Simulation summary

With r2SCAN, we obtain for gadolinium dodecaboride (GdB12) (space group Fm-3m) a net magnetization of 0.00 μ_B/atom.
Calculations on Ca2MgGe2 (space group P4/mbm) with r2SCAN yield an absorptive part ε_2 of the interband dielectric function averaged from 800 to 2500 nm of 16.
With r2SCAN + SOC, we obtain for C16H14N4O2 (space group P-1) a valence-band spin splitting Δ_v of 0.00 meV, an α (VB spin splitting) of 0.00 eV Å, a spin splitting Δ_CB of 0.00 meV and a conduction-band spin-splitting coefficient α of 0.00 eV Å.
With r2SCAN, we obtain for FeNi2 (space group I41/amd) a (ρλ)_max (worst transport axis) of 10.7 ×10⁻¹⁶ Ω m² and a degree of transport spin polarisation of 85 %.
Calculations on MgZrZn17 (space group R3m) with r2SCAN yield a volume of 15.0 Å³/atom.
Calculations on Zn2SiO5 (space group Imm2) with r2SCAN shifted to the HSE06 gap yield an index of refraction along a at a wavelength of 589 nm of 1.68, a refractive index at 589 nm for light polarized along b of 1.60 and a refractive index along the c axis at 589 nm of 1.62.
With r2SCAN, we obtain for Y4RuBi (space group C2/c) a single-crystal elastic constant C46 of -4.7 GPa.
Calculations on V2RuIr (space group Immm) with r2SCAN yield a d_NN(V–V) of 2.49 Å, a shortest V–Ir bond length of 2.61 Å and a shortest V–Ru bond length of 2.62 Å.
With r2SCAN+rVV10, we obtain for C19H14ClCuN3O (space group P-1) a net magnetization of 0.03 μ_B/atom.
With r2SCAN, we obtain for Fe2Co5SiB2 (space group P4/mbm) a shortest Co–B bond length of 2.00 Å, a shortest Co–Si bond length of 2.33 Å and a shortest Fe–B bond length of 2.38 Å.
With r2SCAN, we obtain for Zn2GaAl9 (space group P4/mmm) a n(Zn 3d) per atom summed over filled states of 9.9, an E_F-referenced center of mass of the occupied Zn 3d partial DOS of -7.95 eV, a n(Ga 4s) per atom summed over filled states of 1.1, an E_F-referenced center of mass of the occupied Ga 4s partial DOS of -5.89 eV, a n(Ga 4p) per atom summed over filled states of 2.2 and an E_F-referenced center of mass of the occupied Ga 4p partial DOS of -4.41 eV.
With r2SCAN, we obtain for YNi2RuGa4 (space group R-3m) an unscreened free-carrier plasma energy ħω_p of 4.04 eV, a minimum unscreened plasma energy over polarizations of 2.43 eV, a lowest plasmon energy of 16.15 eV, a plasmonic figure of merit −ε′/ε″ at 633 nm of 0.09, an α_s (opaque sample) of 46 % and a T_vis of a 10 nm film of 29 %.
With r2SCAN+rVV10, we obtain for La2AuSb4 (space group P-4m2) a Fermi-level DOS projected onto La 5d orbitals (per eV per La atom) of 0.28, a Fermi-level DOS projected onto La 4f orbitals (per eV per La atom) of 0.10, a Fermi-level DOS projected onto Au 5d orbitals (per eV per Au atom) of 0.13, a Fermi-level DOS projected onto Sb 5s orbitals (per eV per Sb atom) of 0.028 and a Fermi-level DOS projected onto Sb 5p orbitals (per eV per Sb atom) of 0.46.
Calculations on La2Ir2Cu (space group Immm) with r2SCAN yield an unscreened plasma frequency of 3.99 eV, a Fermi-surface rms average of v_F of 4.84 ×10⁵ m/s, a product of resistivity and mean free path of 16.2 ×10⁻¹⁶ Ω m², a minimum unscreened plasma frequency of 3.41 eV, a maximum plasma frequency of 4.71 eV and a resistivity × MFP along the best axis of 12.0 ×10⁻¹⁶ Ω m².
With r2SCAN, we obtain for Gd3Ni6Al2 (space group Im-3m) a N(E_F) of 0.38 per eV per atom.
With r2SCAN, we obtain for Pt2Ge3 (space group P63/mmc) a N(E_F) of 0.33 per eV per atom.